Fe substituting for Ir in La2IrPd in Fm-3m (1 in 8) was studied in MACE-MPA-0 (machine-learned potential), where its substitution energy E_sub equals 2.20 eV.
A (001) slab of MgSnGe2O6 in C2/c (5.4 Å film) was studied in r²SCAN+rVV10, where its E_vac − E_VBM equals 6.32 eV.
A (110) slab of IrCoGa2 in P4/mmm (8.3 Å film) was studied in HISS, where its net magnetization equals 0.42 μB/atom.
Se substituting for B in Ta3B2 in P4/mbm (1 in 12) was studied in PET-MAD-S 1.6 (machine-learned potential), where its substitution energy E_sub equals 1.93 eV.
GdLa3O in Cmmm was studied in DFT-r2SCAN, where its N(E) within ~0.4 eV of E_F equals 0.876 states/eV per atom and its maximum site-projected spin moment equals 8.021 Bohr magnetons.
Within DFT-r2SCAN, a Ru_{Co}^{0} center in RuCoGaSi in F-43m (32-atom cell) is found to have a mean radial shift ⟨Δr⟩ of the defect's first neighbours (negative if inward) of 0.020 Å and a maximum host-atom displacement Δr_max of 0.032 Å.
A (11-20) slab of Y4PtZn2Al in R-3m (5.0 Å film) was studied in DFT (LDA) (remark: doubtful: it includes the strain energy of another functional's geometry), where its E_surf equals 1.40 J/m^2.
Within HSE06+D3(BJ), In2Sb4S8ClF in Cm (remark: doubtful: it includes the strain energy of another functional's geometry) is found to have a mixing enthalpy with respect to C2/m InSb2S4F and C2/m InSb2S4Cl of 4.579 meV per atom.
A P_{i}^{0} center in SbP (antimony monophosphide) in P-1 (36-atom cell) was studied in rVV10, where its maximum host-atom displacement Δr_max equals 0.610 Å.
Within DFT (LDA), the (001) surface of Y2Hf2N3 in C2/m (10.9 Å film) (remark: doubtful: it includes the strain energy of another functional's geometry) is found to have an E_surf of 2.14 J/m^2.
An O_{F} center in SrPdF6 in R-3m (1 in 24) was studied in DFT-PBEsol, where its total spin magnetic moment of the cell equals 1 Bohr magnetons and its maximum site-projected spin moment equals 0.677 Bohr magnetons.
F substituting for O (2-fold site) in GdSeO3Cl in Pnma (1 in 12) was studied in DFT-PBEsol, where its a equals 7.245 Å, its unit cell dimension b equals 7.032 Å, its length of lattice vector c equals 8.956 Å, its mean shortest interatomic distance from the doping site equals 2.086 Å and its ΔV_atom/V_atom equals 1.574 %.
A Mg_{Ge} center in NbGe2 (niobium digermanide) in P3212 (1 in 18) was studied in r²SCAN+SOC (remark: doubtful: it includes the strain energy of another functional's geometry), where its substitution energy E_sub equals 0.36 eV.
Within HISS, HfPd2In in P4/mmm is found to have a N(E) within ~0.4 eV of E_F of 0.335 states/eV per atom.
Within DFT-PBEsol, Zn3Al3As2PS3 in Cm is found to have a bulk modulus B_0 of 75 GPa.
Within WC, a Cu_{i}^{0} center in Ba3NiSb2O9 in P-3m1 (30-atom cell) (remark: doubtful: the moment doesn't fit the electron count, so bands are partly filled on this k-mesh) is found to have a total spin magnetic moment of the cell of 3.246 Bohr magnetons and a maximum site-projected spin moment of 1.560 Bohr magnetons.
Within r²SCAN+SOC, a V_{Rh}^{0} center (site 2 of 2) in BaRh2Si9 in P-1 (48-atom cell, from the pure elements) (remark: doubtful: it includes the strain energy of another functional's geometry) is found to have a formation enthalpy of 4.83 eV.
BaSr3SeTe3 in Amm2 was studied in DFT-r2SCAN, where its bulk modulus B_0 equals 36 GPa.
A (100)-oriented film of CuNb2O6 (copper(II) niobate) (about 11 Å thick (on the ordered crystal's own axes)) was studied in HISS (remark: not the ground state), where its EA equals 3.75 eV.
A (101) slab of PtGaSi in P4/nmm (10.1 Å film) was studied in MVS (remark: doubtful), where its N(E) within ~0.2 eV of E_F equals 0.457 states/eV per atom.
A Bi_{Cd} center (site 2 of 2) in Cd3HgTe4 in I-42m (1 in 15) was studied in DFT-HSE06 (remark: doubtful), where its substitution energy E_sub equals 2.24 eV.
Within DFT-r2SCAN, Ni6AgBi in P4/mmm is found to have a bulk modulus B_0 of 161 GPa.
Se substituting for Br (next to 2 K and 2 Sr) in KSrBr3 in Cmcm (1 in 18) was studied in DFT-HSE06, where its theoretical largest energy gap near the Fermi level equals 2.764 eV, its theoretical energy gap between occupied and unoccupied states equals 1.843 eV and its total spin magnetic moment of the cell equals 1 Bohr magnetons.
Within LAK, a (0001) slab of Mg3Bi2 (trimagnesium dibismuthide) in R-3c (8.6 Å film) (remark: doubtful: it includes the strain energy of another functional's geometry) is found to have an E_surf of 0.38 J/m^2.
Ta2MnAu9 in P4/mmm was studied in N12, where its net magnetization equals 0.38 μB/atom.
Within DFT-r2SCAN, a (110) slab of Ti2TaBi in P4/mmm (4.9 Å film) is found to have an average nearest-neighbour interatomic distance of 2.704 Å, a film thickness measured between the outermost atomic centers of 3.469 Å and a separation of the closest pair of atoms of 2.592 Å.
A Nb_{Te} center in PdTe2O5 in C2/c (1 in 8) was studied in rev-vdW-DF2 (remark: doubtful: it includes the strain energy of another functional's geometry), where its substitution energy E_sub equals -4.56 eV.
Within DFT-PBEsol, the (010) surface of BaN3Cl in P21/m (4.4 Å film) is found to have an E_vac − E_VBM of 6.39 eV.
An Ag_{Mg} center in Mg2CdZn2Te5 in I-4m2 (1 in 10) was studied in PET-MAD-S 1.6 (machine-learned potential), where its substitution energy E_sub equals 2.06 eV.
A (110) slab of RhCo2Ni in P4mm (3.6 Å film) was studied in DFT-PBEsol, where its E_surf equals 2.69 J/m^2.
A neutral Ca vacancy in Ca2Cu3Ge in P63/mmc (36-atom cell, from the pure elements) was studied in DFT-PBEsol, where its formation enthalpy equals 1.28 eV.
A neutral Hf-on-Rh antisite (8-fold site) in Hf3Rh4In in R-3m (32-atom cell) was studied in DFT-r2SCAN, where its mean radial shift ⟨Δr⟩ of the defect's first neighbours (negative if inward) equals 0.065 Å and its maximum host-atom displacement Δr_max equals 0.102 Å.